Simulation summary

Within PBEsol, Li<sub>2</sub>InMg [Fm-3m] (P = 2 GPa) is found to have a Voigt-Reuss-Hill Poisson ratio ν<sub>VRH</sub> of 0.225, a longitudinal sound speed in the polycrystalline material of 4.634 km/s, an isotropic aggregate V<sub>S</sub> of 2.761 km/s and a Debye temperature derived from elastic moduli of 352.3 K.
beta-nickel hydride was studied in AM05, where its Voigt-Reuss-Hill Poisson ratio ν<sub>VRH</sub> equals 0.340, its longitudinal sound speed in the polycrystalline material equals 6.347 km/s, its isotropic aggregate V<sub>S</sub> equals 3.125 km/s and its Debye temperature derived from elastic moduli equals 570.0 K. When it is measured, the Debye temperature is 366 K.
Within PBEsol, Be5Pt [F-43m] is found to have a Voigt-Reuss-Hill Poisson ratio ν<sub>VRH</sub> of 0.135, a longitudinal sound speed in the polycrystalline material of 7.241 km/s, an isotropic aggregate V<sub>S</sub> of 4.705 km/s and a Debye temperature derived from elastic moduli of 745.8 K.
cadmium selenide [P3<sub>2</sub>21] was studied in PBE+D3(BJ) (remark: doubtful), where its Voigt-Reuss-Hill Poisson ratio ν<sub>VRH</sub> equals 0.197. When CdSe (P63mc) is measured, the Poisson's ratio is 0.37.
rock-salt ScN [Fm-3m] was studied in PBE, where its Voigt-Reuss-Hill Poisson ratio ν<sub>VRH</sub> equals 0.191, its longitudinal sound speed in the polycrystalline material equals 9.795 km/s, its isotropic aggregate V<sub>S</sub> equals 6.056 km/s and its Debye temperature derived from elastic moduli equals 880.3 K. As measured, it has a Debye temperature of 721 K.
Within PBE, MgPb3 [Pm-3m] is found to have a Voigt-Reuss-Hill Poisson ratio ν<sub>VRH</sub> of 0.379, a longitudinal sound speed in the polycrystalline material of 2.414 km/s, an isotropic aggregate V<sub>S</sub> of 1.067 km/s and a Debye temperature derived from elastic moduli of 115.4 K.
lead metasilicate [Pm-3m] was studied in LDA, where its Voigt-Reuss-Hill Poisson ratio ν<sub>VRH</sub> equals 0.253, its longitudinal sound speed in the polycrystalline material equals 6.695 km/s, its isotropic aggregate V<sub>S</sub> equals 3.851 km/s and its Debye temperature derived from elastic moduli equals 591.6 K.
L12 YIn<sub>3</sub> was studied in r²SCAN, where its Voigt-Reuss-Hill Poisson ratio ν<sub>VRH</sub> equals 0.296, its longitudinal sound speed in the polycrystalline material equals 3.662 km/s, its isotropic aggregate V<sub>S</sub> equals 1.970 km/s and its Debye temperature derived from elastic moduli equals 225.2 K.
Within LDA, Ca3AsBr3 [Pm-3m] is found to have a Voigt-Reuss-Hill Poisson ratio ν<sub>VRH</sub> of 0.233, a longitudinal sound speed in the polycrystalline material of 4.586 km/s, an isotropic aggregate V<sub>S</sub> of 2.707 km/s and a Debye temperature derived from elastic moduli of 294.5 K.
potassium iodide [Fm-3m] was studied in r²SCAN, where its Voigt-Reuss-Hill Poisson ratio ν<sub>VRH</sub> equals 0.275, its longitudinal sound speed in the polycrystalline material equals 2.630 km/s, its isotropic aggregate V<sub>S</sub> equals 1.464 km/s and its Debye temperature derived from elastic moduli equals 136.8 K. In the lab, KI (Fm-3m) shows a Poisson's ratio of 0.29 (NaCl structure, polycrystal, 298 K, Voigt-Reuss-Hill average of single-crystal constants, from single-crystal elastic constants), a longitudinal speed of sound of 2.496 km/s (NaCl structure, polycrystal, derived from elastic constants and density, VRH average), a transverse speed of sound of 1.382 km/s (rock salt, single crystal, 295 K, Hill average of single-crystal constants, ultrasonic pulse) and a Debye temperature of 131 K (calorimetric, limit T to 0 K).
Within PBEsol, SrBaHf2O6 [Fm-3m, no. 225] is found to have a Voigt-Reuss-Hill Poisson ratio ν<sub>VRH</sub> of 0.246, a longitudinal sound speed in the polycrystalline material of 6.303 km/s, an isotropic aggregate V<sub>S</sub> of 3.659 km/s and a Debye temperature derived from elastic moduli of 501.5 K.
lead telluride [Fm-3m] (P = 4 GPa) was studied in WC, where its Voigt-Reuss-Hill Poisson ratio ν<sub>VRH</sub> equals 0.285, its longitudinal sound speed in the polycrystalline material equals 3.537 km/s, its isotropic aggregate V<sub>S</sub> equals 1.939 km/s and its Debye temperature derived from elastic moduli equals 204.1 K. Experimentally, PbTe (Fm-3m) at ambient pressure has a Poisson's ratio of 0.26. Experimentally, PbTe (NaCl type, Fm-3m) at ambient pressure has a longitudinal speed of sound of 2900 m/s and a Debye temperature of 127 K (298 K, diffraction, X-ray Debye-Waller factors). Experimentally, PbTe (rock-salt, Fm-3m) at ambient pressure has a transverse speed of sound of 1610 m/s (ultrasonic).